Computed values

* Ba5CaAu4 (C2/m): DFT-r2SCAN electrons per atom (filled shells, Ba 5p) 6.0, band centre from the Fermi level (filled shells, Ba 5p) -14.52 eV, electrons per atom (filled shells, Au 5d) 9.9, band centre from the Fermi level (filled shells, Au 5d) -4.83 eV
* Sc3Ag4Sn4 (Immm): DFT-r2SCAN electrons per atom (filled shells, Sn 5p) 3.4, band centre from the Fermi level (filled shells, Sn 5p) -2.90 eV
* CeIrH6 (R-3m): DFT-r2SCAN electrons per atom (filled shells, H 1s) 1.1, band centre from the valence band top (filled shells, H 1s) -4.62 eV
* Pd9Al2Bi (P4/mmm): DFT-r2SCAN electrons per atom (filled shells, Pd 4d) 9.3, band centre from the Fermi level (filled shells, Pd 4d) -2.77 eV, electrons per atom (filled shells, Al 3p) 1.9, band centre from the Fermi level (filled shells, Al 3p) -3.89 eV, electrons per atom (filled shells, Bi 6s) 1.7, band centre from the Fermi level (filled shells, Bi 6s) -11.18 eV